DFT results

1. hydroxyl-terminated α-Al2O3(0001) at a bridging OH coverage of 15.3 nm⁻², Hf atom (bonded to 4 Br, and to 3 O of the surface) of intact adsorbed HfBr4, coverage 0.73 per nm²: PBEsol ΔSCF on r²SCAN+rVV10 geometries (remark: not checked against measurements; less sure for a transition metal in a compound) ΔEB(Hf 4f7/2) relative to Hf bound to 4 Br in HfBr4(g) -2.58 eV
2. α-cristobalite SiO2(101) surface with 4.9 single silanol groups per nm², Hf atom (in Cl3GaHHfO2; bonded to O and 3 Cl, and to O of the surface) of the adsorbed product of the step Ga-O-H* + HfCl4 → Ga-O-HfCl3* + HCl (earlier: GaMe3 binds at O-H and loses Me as CH4, then H2O replaces the grafted group's Me with OH, releasing CH4 (twice)), coverage 0.61 per nm²: PBEsol ΔSCF on r²SCAN+rVV10 geometries (remark: not checked against measurements; the product may have lower forms; less sure for a transition metal in a compound) ΔEB(Hf 4f7/2) relative to Hf bound to 4 Cl in HfCl4(g) -1.64 eV
3. HfO2(-111) (monoclinic, fluorinated, F coverage 18.3 nm⁻²), surface Hf atom (bonded to 5 F, and to F of the adsorbate; 0.1 Å above the adsorbate-free surface's top heavy atom) beside reacted F2 (split into 2 × F (on Hf)), coverage 0.76 per nm²: r²SCAN ΔSCF on r²SCAN+rVV10 geometries (remark: its lab check passed, but had no case like this; the surface is metastable, as it has a lower form; other products may be lower; less sure for a transition metal in a compound) Hf 4f7/2 binding energy shift relative to the substrate peak 2.12 eV, ΔBE_initial(Hf 4f7/2) vs. substrate peak 0.94 eV, ΔBE_final(Hf 4f7/2) vs. substrate peak 1.18 eV
4. OH/H2O-terminated AlN(0001) (3:1, one adsorbate on each top Al atom), Hf atom (in Cl3Hf; bonded to 3 Cl, and to 3 O of the surface) of reacted HfCl4 (split into Cl3Hf (on O) and Cl (with no bond to the surface)), coverage 1.00 per nm²: PBEsol ΔSCF on r²SCAN+rVV10 geometries (remark: not checked against measurements; the slab has an unscreened polarization field; the surface is metastable, as it has a lower form; other products may be lower; less sure for a transition metal in a compound) ΔEB(Hf 4f7/2) relative to Hf bound to 4 Cl in HfCl4(g) -2.38 eV
5. pristine W(110), Hf atom (bonded to 4 Cl, and to 4 W of the surface) of intact adsorbed HfCl4, coverage 0.88 per nm²: RPBE ΔSCF on r²SCAN+rVV10 geometries (remark: not checked against measurements; less sure for a transition metal in a compound) EB(Hf 4f7/2) + Φ(adsorbate-free surface) − EB(Hf 4f7/2 of Hf bonded to 4 Cl in gas-phase HfCl4) -4.13 eV
6. Ir(111)-(2×2) with 0.25 ML of O in fcc sites, Hf atom (bonded to 4 I, and to O and 2 Ir of the surface) of intact adsorbed HfI4, coverage 0.98 per nm²: r²SCAN ΔSCF on r²SCAN+rVV10 geometries (remark: not checked against measurements; partly dissociated, with a bond stretched by over 18%; at best metastable, as a reacted form is lower; a bond of the surface opens; less sure for a transition metal in a compound) EB(Hf 4f7/2) + Φ(adsorbate-free surface) − EB(Hf 4f7/2 of Hf bonded to 4 I in gas-phase HfI4) -2.46 eV, initial-state Hf 4f7/2 CLS vs Hf bonded to 4 I in HfI4(g), after adding Φ of the adsorbate-free surface -0.54 eV, core-hole screening part of ΔEB(Hf 4f7/2) relative to Hf coordinated by 4 I in HfI4(g), with the adsorbate-free work function Φ added -1.92 eV
7. Mo(110) surface with a 1/2 ML (2×1) oxygen overlayer in threefold sites, Hf atom (bonded to 4 Br, and to 2 O of the surface) of intact adsorbed HfBr4, coverage 0.89 per nm²: PBEsol ΔSCF on r²SCAN+rVV10 geometries (remark: not checked against measurements; partly dissociated, with a bond stretched by over 18%; less sure for a transition metal in a compound) EB(Hf 4f7/2) + Φ(adsorbate-free surface) − EB(Hf 4f7/2 of Hf bonded to 4 Br in gas-phase HfBr4) -2.29 eV
8. O-terminated TiN(111) (1 ML of O on the sites of the next N layer, with H on one third of the O atoms), Hf atom (in Cl3Hf; bonded to 3 Cl, and to 3 O of the surface) of the adsorbed product of the step O-H* + HfCl4 → O-HfCl3* + HCl, coverage 1.08 per nm²: RPBE ΔSCF on r²SCAN+rVV10 geometries (remark: not checked against measurements; an idealized termination; the product may have lower forms; less sure for a transition metal in a compound) EB(Hf 4f7/2) + Φ(adsorbate-free surface) − EB(Hf 4f7/2 of Hf bonded to 4 Cl in gas-phase HfCl4) -4.02 eV
9. Si3N4(0001) (β phase, NH2: 6.0 nm⁻², NH: 6.0 nm⁻²), Hf atom (in C4H14HfN3; bonded to 3 N, and to 2 N of the surface) of the adsorbed product of the step N-Hf(NMe2)3* + NH3 → N-Hf(NH2)(NMe2)2* + HNMe2 (earlier: Hf(NMe2)4 binds at N-H and loses NMe2 as HNMe2), coverage 0.67 per nm²: r²SCAN ΔSCF on r²SCAN+rVV10 geometries (remark: not checked against measurements; the product may have lower forms; less sure for a transition metal in a compound) Hf 4f7/2 core-level shift referenced to Hf bound to 4 N in gaseous TDMAH -1.11 eV, initial-state part of the Hf 4f7/2 shift (relative to Hf bonded to 4 N in gaseous Hf(NMe2)4) -0.29 eV, final-state (screening) part of the Hf 4f7/2 shift (relative to Hf bonded to 4 N in gaseous Hf(NMe2)4) -0.82 eV